First-principles data

Within HSE06-D3(BJ)//r2SCAN+rVV10, the reaction Hf(NMe3)* + NMe3(g) → Hf(NMe3)2* at a top Hf atom (originally bonded to 6 F; already out on the surface, 6.3 Å from its lattice site) on F-covered monoclinic HfO2(-111), 18.3 F atoms/nm² (after surface restructuring, in a cell of 1.31 nm²) (remark: not checked against measurements; includes a rearrangement of the surface; the surface has many rebuilt forms, and lower ones may exist; the surface is metastable, as it has a lower form) is found to have a reaction energy of the ligand's uptake of -1.27 eV.
carbon substituting for silicon with added hydrogen close to the interface of SiO2 with the (0001) and (000-1) faces of 4H-SiC (at a depth of 1.4 Å in 4H-SiC, measured from interface 2 between its C face (000-1) and SiO2) was studied in HISS (remark: one site in one model; the same calculation in HSE06 missed its lab check), where its transition level above valence band of 4H-SiC (+1/0) equals 1.78 eV and its transition level above valence band of 4H-SiC (0/-1) equals 3.33 eV.
Within r2SCAN on HSE06 geometries, substitutional Co on the Al site (Co_Al) in wurtzite aluminum nitride (space group P63mc) (charge -2, spin 1, about C1 symmetry, nucleus: N with 3 Al at 1.81 Å and 1 Co at 2.14 Å, 2.14 Å from the atom with the most spin) is found to have a quadrupole coupling eQVzz/h of ¹⁴N of 0.50 MHz and a net spin on the atom (in its Voronoi cell) of 0.009 electrons.
Within r2SCAN on HSE06 geometries, the complex formed by substitutional Mg on the Si site and O at an interstitial site (Mg_Si–O_i) in 4H-silicon carbide (4H polytype, charge +1, spin 1/2, on the quasi-cubic site of Si, about C1 symmetry, nucleus: O with 1 C at 1.31 Å, 1 Si at 1.70 Å and 1 Mg at 1.99 Å, part of the defect, 2.96 Å from the atom with the most spin) is found to have a quadrupole coupling eQVzz/h of ¹⁷O of 9.09 MHz and a net spin on the atom (in its Voronoi cell) of -0.012 electrons.
Within r2SCAN+rVV10, a loss peak (mostly the O-H stretch of hydrogen-bonded OH bonded to two Zn) in the infrared difference spectrum (after less before, reacting groups only, field normal to the surface, 20 cm-1 line width) of the step O-H* + O-AlCl2* → (O)2AlCl* + HCl (earlier: AlCl3 monomer binds at O-H and loses Cl as HCl) on amorphous InGaZnO4 surface with 6.9 OH groups per nm² (cell area 1.2 nm²) (remark: not checked against measurements; one small patch, and a learned potential made the glass; other bonds also changed, which the equation doesn't show; the product may have lower forms) is found to have an infrared intensity lost (per cell, as that of one line of the same height) of 9.2 km/mol.
Within PBE0-D3(BJ)/SMD//B3LYP-D4, the cleavage of the Sc–N bond by H3PO4 in water for the Sc(OH)F(H2O)-NHSc(OH)2(H2O) cluster model of ScN (3 additional explicit water molecules, 1 M etchant, alternative to the lowest pathway found, incoming group binds to the metal first) (remark: this method missed its lab check; the metal has fewer neighbors than in many solids, so may react far more easily than its film; the metal may hold too few waters; ωB97M-V's barriers on metals are below measured ones; forms with a further bridge, which can be much lower, were left out) is found to have a Gibbs energy barrier at 25 °C (largest rise from the reactants or any minimum reached first) of 50.0 kJ/mol.
the metathesis reaction Nb(CH3)3Cl2(g) + SiH3N(CH3)2(g) → Nb(N(CH3)2)(CH3)3Cl(g) + SiH3Cl(g) was studied in transition-state theory with Eckart tunneling on ωB97M-V//ωB97X-D3(BJ) (remark: not checked against measurements), where its log10 of the reaction probability per collision (100 °C, high-pressure limit) equals -15.9, its log10 of the reaction probability per collision (200 °C, high-pressure limit) equals -14.0, its log10 of the reaction probability per collision (300 °C, high-pressure limit) equals -12.7 and its log10 of the reaction probability per collision (400 °C, high-pressure limit) equals -11.8.
Sb_4 on clean MgO(100) (unreacted with the surface) was studied in rev-vdW-DF2 (remark: the same calculation in r2SCAN+rVV10 missed its lab check), where its energy of the heaped or upright form less the flat-lying form equals -1.37 eV.
Within optB88-vdW on rev-vdW-DF2 geometries, an ordered monolayer of the carboxylic acid C8H8O2 (R-COOH → RCOO* + ½ H2, R = benzyl) on pristine Mo(110) (2-molecule cell, 4.09 molecules/nm²) (remark: not checked against measurements; a carboxylate has bent over, and binds through its carbon too) is found to have a reaction energy per molecule (from the uncoated surface and the gas, negative if favourable) of -2.87 eV.
aqueous-phase scission of the zinc–sulfur bond in Zn(OH)(H2O)2-SH (a molecular model for ZnS) by the OH⁻ ion (with 3 extra water molecules treated explicitly, 1 mol L⁻¹ etchant, via hydrolysis) was studied in PBE0-D3(BJ)/SMD//B3LYP-D4 (remark: this method missed its lab check; the metal has fewer neighbors than in many solids, so may react far more easily than its film; the metal may hold too few waters; ωB97M-V's barriers on metals are below measured ones), where its Gibbs energy barrier at 25 °C (largest rise from the reactants or any minimum reached first) equals 60.6 kJ/mol and its log10 of the Eyring rate per bond in s⁻¹ (25 °C, 1 mol/L of etchant) equals 2.2.
the dissociation of adsorbed Ta(CH3)3Cl2 into adsorbed Ta(CH3)3Cl and Cl on the Ta-covered, Si-terminated TaSi2(10-12) surface (17.7 Ta nm⁻²) (surface cell area 1.53 nm²) was studied in harmonic transition-state theory on rev-vdW-DF2 (remark: this method missed its lab check on clean surfaces' barriers; the surface itself rearranges; it may split as it lands; the layer has a lower arrangement that the search missed; the barrier may be far too high, as the path may not begin at the reactant's lowest pose; may be too fast, as any rise to the separated fragments isn't counted), where its log10 of the forward rate constant in s⁻¹ (200 °C) equals 10.4, its log10 of the forward rate constant in s⁻¹ (300 °C) equals 10.7 and its log10 of the forward rate constant in s⁻¹ (400 °C) equals 11.0.
Within RPBE on r2SCAN geometries, In at an interstitial site (In_i) in TiSi (titanium monosilicide) (space group Pnma) (remark: not checked against measurements; it pushes an atom of Si off its site) is found to have a solution energy (against bulk In) of 5.68 eV.
Within PBEsol ΔSCF on r2SCAN+rVV10 geometries, an O atom (in C4H10AlO; bonded to C and Al, and to Ge of the surface) of the adsorbed product of the step AlMe2(OiPr) → AlMe(OiPr)* + Me* on clean Ge(100)-p(2×2) surface with asymmetric dimers (coverage 0.78 × 10¹⁴ cm⁻²) (remark: not checked against measurements; the product may have lower forms) is found to have a core-level O 1s binding-energy shift (relative to O bonded to C and Al in gaseous AlMe2(OiPr)) of 0.25 eV.
Interstitial Ni in alpha-Al2O3 (space group R-3c) (charge +2, spin 1, about S6 symmetry) was studied in r2SCAN on HSE06 geometries, where its net spin on all the Al atoms equals 0.00 electrons, its net spin on all the Ni atoms equals 1.56 electrons and its net spin on all the O atoms equals 0.44 electrons.
Within r2SCAN+rVV10, the ligand transfer F* + BCl3 → Cl* + BFCl2, which hands Cl to a top Ga atom (originally bonded to 5 F) on (01-12) GaF3 at the fivefold site (2.01 nm² surface cell) (remark: not checked against measurements) is found to have an energy of the most strongly bound state found (relative to the separated reactants) of -2.08 eV.
Within rev-vdW-DF2, an ordered monolayer of the sulfonic acid C4H10O3S (R-SO3H → RSO3* + ½ H2, R = butyl) on pristine Pt(111) (1-molecule cell, 5 molecules/nm²) (remark: includes a rearrangement of the surface) is found to have a number of gauche bonds in the tails of 0 per cell, a mean number of bonds to the surface of 2 per molecule and a mean bond length from the molecule's O to the surface's Pt of 2.19 Å.
Within B3LYP-D4/C-PCM, the third transition state in the aqueous cleavage of the Si-Si bond of SiHF-Si on an edge of a ten-atom cage cut from silicon and capped with H, as on a (100) face (a cluster model of silicon) by F⁻ with NH4⁺ (3 further explicit waters, etchant at 1 mol/L, its parts already together, associative path; at this point: Si-O forms) is found to have a Si-Si distance (bond to the leaving group) of 5.182 Å, a magnitude of the imaginary frequency of 51 cm-1, a Si-O distance (forming bond) of 2.364 Å and an angle between the forming bond and the bond to the leaving group of 29 degrees.
CdTe (space group F-43m) (in uniaxial strain normal to (100), lateral lattice held) was studied in RPBE (remark: past the first instability in r2SCAN), where its true tensile stress (at 45% tensile strain) equals 8.76 GPa, its true tensile stress (at 48% tensile strain) equals 8.76 GPa, its true tensile stress (at 51% tensile strain) equals 8.70 GPa and its true tensile stress (at 54% tensile strain) equals 8.58 GPa.
aqueous [Sc(C3H3O4)(H2O)5]²⁺ (pentagonal bipyramidal, singlet, ligand bound by 2 carboxyl O, protonated at carboxyl O; ligand, in any protonation state: malonate) was studied in B3LYP-D4/C-PCM with no outer waters, where its shortest bond length from Sc to the ligand's carboxyl O equals 2.193 Å, its longest bond length from Sc to the ligand's carboxyl O equals 2.215 Å, its shortest bond length from Sc to water equals 2.160 Å and its longest bond length from Sc to water equals 2.187 Å.
the gas-phase silylation reaction Sn(CH3)4 + Si2H6 → Sn(SiH3)(CH3)3 + SiH3CH3 was studied in transition-state theory with Eckart tunneling on PW6B95-D3(BJ)//ωB97X-D3(BJ) (remark: not checked against measurements), where its log10 of the rate constant in cm³ molecule⁻¹ s⁻¹ (100 °C, high-pressure limit) equals -51.1, its log10 of the rate constant in cm³ molecule⁻¹ s⁻¹ (200 °C, high-pressure limit) equals -43.4, its log10 of the rate constant in cm³ molecule⁻¹ s⁻¹ (300 °C, high-pressure limit) equals -38.4 and its log10 of the rate constant in cm³ molecule⁻¹ s⁻¹ (400 °C, high-pressure limit) equals -34.8.
the gas-phase protolysis WH2Cp2 + HBr → WHCp2Br + H2 was studied in PBE0-D3(BJ)//ωB97X-D3(BJ) (remark: the same calculation in ωB97M-V missed its lab check on activation energies), where its activation enthalpy at 298 K (from separated reactants, singlet path) equals 89.9 kJ/mol.
Al on one Ru site paired with F displaced from the center of a second, vacant Ru site in Ru (ruthenium metal) (space group P63/mmc) (cell with 96 lattice sites, actual separation 1.83 Å, nominal site separation 2.71 Å, 3 bridging host atoms, F 4-fold coordinated to Ru) was studied in DFT (r2SCAN) (remark: this method missed its lab check on indium's pairs in Cu and Ag; may include binding to the vacancy beside F; the interaction reaches far, so further shells and periodic images may matter), where its binding energy (positive if they attract) equals 0.706 eV.
a single Pt adatom at an A step (with a square microfacet) of Ag(111) was studied in RPBE (remark: the same calculation in r2SCAN+rVV10 missed its lab check on metal adatoms; the adatom is metastable, as it's lower once it enters or rearranges the surface), where its adsorption energy at the step's foot, from the free atom (negative if bound) equals -4.027 eV.
Within r2SCAN+rVV10, the reaction N-GaEt2* + NH3 + NH3 → N-GaEt(NH2)* + C2H6 + NH3 (co-reactant's ligand exchange; following N-H* + GaEt3 → N-GaEt2* + C2H6; the grafted Ga is bonded to one N and one NH2 of the surface) on β-Si3N4(0001) functionalized with 6.0 NH2 and 6.0 NH per square nanometer (1.50 nm² supercell) (remark: not checked against measurements) is found to have a co-adsorption energy of both molecules before reaction (negative if bound) of -0.83 eV, a reaction energy (from the separated reactants to the separated products, at the best site found) of -0.81 eV and a reaction energy (from the separated reactants to the adsorbed products, before desorption) of -0.83 eV.